DFT results

adsorbate-free Rh(111), C atom (in C4CrO4; bonded to O and Cr, and to Rh of the surface; C-O 1.21 Å, C-Cr 1.90 Å, C-surface Rh 2.10 Å) of reacted Cr(CO)6 (split into C4CrO4 (on Rh) and 2 × CO (on Rh)), adsorbed at an areal density of 1.01/nm²
functional: RPBE ΔSCF on r²SCAN+rVV10 geometries
remark: not checked against measurements; other products may be lower
C 1s BE shift (adsorbate-free surface WF added, ref. C bound to O and Cr in Cr(CO)6 gas): -3.11 eV